Computed values

H3O⁺-mediated Sc–O bond hydrolysis in Sc(OH)2(H2O)–OSc(OH)2(H2O) (Sc2O3 cluster model) in aqueous solution, hydrolytic pathway, 1 M etchant, 3 added explicit waters by PBE0-D3(BJ)/SMD//B3LYP-D4 (remark: this method missed its lab check; includes the metal's uptake of water; the metal may hold too few waters; forms with a further bridge, which can be much lower, were left out) → G(reactant complex) − G(separated reactants) at 25 °C -102.2 kJ/mol, relative Gibbs free energy of the Sc–O cleavage TS at 25 °C (separated reactants = 0) -61.3 kJ/mol, G(product complex) − G(separated reactants) at 25 °C -76.1 kJ/mol
atomic P on the Mo/Si-terminated tetragonal MoSi2(110) surface, lowest-energy site at a coverage of 1.9 P/nm² by rev-vdW-DF2 (remark: this method missed its lab check on pure metals) → E_ad of P with μ_P = E(PH3) − (3/2) E(H2) (gas-phase molecules, negative if exothermic) -1.73 eV
zinc-blende Si0.5Ge0.5 (space group F-43m), Zn_Si, ordered compound, not a random alloy, M_tot(q = 0) = 2 μB, M_tot(q = -1) = 1 μB by HSE06 hybrid DFT (remark: the spin is unsure; depends on the cell's size; such barriers missed their lab check, and real ones can be far lower) → nonradiative hole capture barrier in the Marcus approximation, charge state -1 before capture 0.06 eV
Hf (space group P63/mmc), Os migration by the vacancy mechanism, on Hf's site, paired with a vacancy of Hf by r2SCAN meta-GGA → magnetic moment of Os in the lowest-energy state 0 μB, ground-state relaxation volume -18.9 Å³, closest Os-Hf contact in the lowest-energy structure 2.72 Å
rhombohedral LaAlO3 (space group R-3c), N on O's site next to a vacancy of O, charge +3 by r2SCAN meta-GGA → QTAIM charge of a single O atom 2.9 Å away from the defect centre -1.57 e, QTAIM charge of a single O atom 3.0 Å away from the defect centre -1.55 e, average partial charge from Bader analysis of 2 aluminum atoms 3.1 Å away from the defect center 2.50 e, QTAIM charge of a single O atom 3.2 Å away from the defect centre -1.58 e, QTAIM charge of a single O atom 3.3 Å away from the defect centre -1.56 e, QTAIM charge of a single O atom 3.4 Å away from the defect centre -1.56 e
amorphous Al2O3 bearing 7.2 OH groups per square nanometer, C atom (in a molecule with no bond to the surface; bonded to 3 H and C; one of 3 alike) of intact adsorbed (2,4-dimethylpentadienyl)(ethylcyclopentadienyl)ruthenium, 0.90 nm⁻² coverage by PBEsol ΔSCF on r2SCAN+rVV10 geometries (remark: its lab check passed, but had no case like this; one small patch, and a learned potential made the glass; the surface is metastable, as it has a lower form) → C 1s BE (vs. E_vac of the adsorbate-free surface, one-point calibration to experiment) 289.73 eV
RP Sr4Ti3O10, (001) film clamped to the lattice of LaNiO3, space group Cmce, the ideal Ruddlesden-Popper cell's axes a ≤ b by PBEsol on r2SCAN+rVV10 geometries (remark: not checked against measurements; the Ruddlesden-Popper cell can't hold tilts that may lower it) → mean Born effective charge Z*_aa of Sr 2.46 e, mean Born charge of strontium in the b direction 2.46 e, average Born effective charge of Sr along the c axis 2.67 e, mean Born effective charge Z*_aa of Ti 7.33 e, mean Born charge of titanium in the b direction 7.33 e, average Born effective charge of Ti along the c axis 5.88 e
monoclinic HfO2 (space group P21/c), Al_Hf–Y_Hf, charge -2, atom: O with 1 Al at 1.86 Å, 1 Hf at 2.07 Å and 1 Y at 2.24 Å, 1.9 Å from the defect by r2SCAN meta-GGA → O Bader charge q (ground state) -1.45 e, defect-induced change in the Bader charge on oxygen -0.16 e